Simulation summary

zincblende gallium antimonide, substitutional carbon impurity at the gallium site, defect charge of +1 by r2SCAN meta-GGA -> C–Sb interatomic distance (4 closest Sb neighbours) 2.32 Å, radial force constant kr between C and each of its 4 nearest Sb neighbours 3.9 eV/Å²